reaction Ir(acac)3* → Ir(CH3C(O)CC(CH3)O)(acac)2* + H* on Ir(111) precovered with 1.9 acac per nm², 1.61 nm² cell, acac: acetylacetonate; harmonic transition-state theory on r2SCAN+rVV10//rev-vdW-DF2 (remark: the same calculation in rev-vdW-DF2 missed its lab check on clean surfaces' barriers; the barrier may be too high, as the path starts above the reactants' lowest state; any barrier to entering the layer is left out; may be too fast, as any rise to the separated fragments isn't counted); log10 of the reaction probability per collision from the gas (300 °C, if the layer doesn't block it) -0.9
MoOCl4* dissociation to MoOCl3* + Cl* on H/Mo(321) with 10.8 H atoms/nm², A = 1.11 nm²; harmonic transition-state theory on RPBE//rev-vdW-DF2 (remark: may be too fast, as any rise to the separated fragments isn't counted); log10 of the reaction probability per collision from the gas (300 °C, if the layer doesn't block it) 0.0
Cl transfer to the surface (MoCl5* → MoCl4* + Cl*) on the Si-terminated (112) slab of tetragonal MoSi2 with a preadsorbed H layer of 7.3 atoms nm⁻², A = 1.24 nm²; harmonic transition-state theory on rev-vdW-DF2 (remark: this method missed its lab check on clean surfaces' barriers; the surface itself rearranges; the layer rearranges into a higher form than its reference, and a lower one may exist; may be too fast, as any rise to the separated fragments isn't counted); log10 of the reaction probability per collision from the gas (300 °C, if the layer doesn't block it) 0.0
reaction Ru(PhEt)(chd)* → Ru(cyclo[C(CHCH3)CHCHCHCHCH])(chd)* + H* on Ru(0001) precovered with 1.3 PhEt per nm², 1.59 nm² cell, PhEt: ethylbenzene, chd: 1,3-cyclohexadiene; harmonic transition-state theory on optB88-vdW//rev-vdW-DF2 (remark: the same calculation in rev-vdW-DF2 missed its lab check on clean surfaces' barriers; any barrier to entering the layer is left out; may be too fast, as any rise to the separated fragments isn't counted); log10 of the reaction probability per collision from the gas (300 °C, if the layer doesn't block it) 0.0
N2H4* dissociation to NH2NH* + H* on Cl/Rh(111) with 4.0 Cl atoms/nm², A = 1.01 nm²; harmonic transition-state theory on RPBE//rev-vdW-DF2 (remark: any barrier to entering the layer is left out); log10 of the reaction probability per collision from the gas (300 °C, if the layer doesn't block it) -7.8
reaction Cu(dmap)2* → Cu(CH3N(CH3)CH2CH(CH2)O)(dmap)* + H* on Al-terminated θ-CuAl2(001) precovered with 15.9 Al per nm², 1.83 nm² cell, dmap: 1-dimethylamino-2-propoxide; harmonic transition-state theory on rev-vdW-DF2 (remark: this method missed its lab check on clean surfaces' barriers; the surface itself rearranges; only an estimate, as no saddle converged; may be too fast, as any rise to the separated fragments isn't counted); log10 of the reaction probability per collision from the gas (300 °C) 0.0
the reaction NiCp2* → Ni(Cp)* + (Cp)* on Ni-terminated δ-Ni2Si(100) (axes b < a < c) precovered with 6.4 CH3 per nm², 1.57 nm² cell; harmonic transition-state theory on RPBE//rev-vdW-DF2 (remark: a lower path may have been missed; DFT didn't follow the whole path; may be too fast, as any rise to the separated fragments isn't counted); log10 of the reaction probability per collision from the gas (300 °C, if the layer doesn't block it) -27.9
reaction RuCp2* → Ru(cyclo[CCHCHCHCH])(Cp)* + H* on Al-terminated RuAl(100) precovered with 22.3 Ru per nm², A = 1.61 nm²; harmonic transition-state theory on optB88-vdW//rev-vdW-DF2 (remark: the same calculation in rev-vdW-DF2 missed its lab check on clean surfaces' barriers; the barrier may be far too high, as the path may not begin at the reactant's lowest pose; the program warned about an electronic state; the search may have missed a lower arrangement of the layer; may be too fast, as any rise to the separated fragments isn't counted); log10 of the reaction probability per collision from the gas (300 °C) 0.0
decomposition of Al(C2H5)3* to Al(C2H5)2* + C2H5* on the (110) face of NiAl terminated by both aluminum and nickel and carrying 12.8 Al adatoms per square nanometer, A = 0.94 nm²; harmonic transition-state theory on RPBE//rev-vdW-DF2 (remark: no saddle, as the path falls straight to the products; may be too fast, as any rise to the separated fragments isn't counted); log10 of the reaction probability per collision from the gas (300 °C) -4.4
cleavage of one Al–Cl bond of Al(acac)Cl2* to yield Al(acac)Cl* and Cl* on the Al/Co-terminated (110) surface of CoAl, acac: acetylacetonate; harmonic transition-state theory on RPBE//rev-vdW-DF2 (remark: the saddle has no imaginary mode on a rigid slab); log10 of the reaction probability per collision from the gas (300 °C) -13.3
the reaction SiH2Cl2* → SiH2Cl* + Cl* on Si-terminated CoSi2(111) precovered with 6.3 CH2CHCH2 per nm², 1.12 nm² cell; harmonic transition-state theory on rev-vdW-DF2 (remark: this method missed its lab check on clean surfaces' barriers; the layer rearranges into a higher form than its reference, and a lower one may exist; the search may have missed a lower arrangement of the layer; only an estimate, as no saddle converged); log10 of the reaction probability per collision from the gas (300 °C, if the layer doesn't block it) -62.1